Calculated properties

Ni (nickel) [Fm-3m, cubic] by DFT (PBEsol) (remark: not checked against measurements) → bulk ballistic conductance per area at 300 K (along [100]) 1.94 ×10¹⁵ S/m²
Al3Pd2 [P-3m1, trigonal] by RPBE on rescaled r2SCAN geometries (remark: not checked against measurements) → bulk ballistic conductance per area at 300 K (along [10-10]) 0.560 ×10¹⁵ S/m²
TaSi2 (tantalum disilicide) [P6222, hexagonal] by DFT (r2SCAN) (remark: not checked against measurements) → bulk ballistic conductance per area at 300 K (along [0001]) 0.333 ×10¹⁵ S/m²
Al3Ru2 [I4/mmm, tetragonal] by RPBE on rescaled r2SCAN geometries (remark: not checked against measurements) → bulk ballistic conductance per area at 300 K (along [1-10]) 0.501 ×10¹⁵ S/m²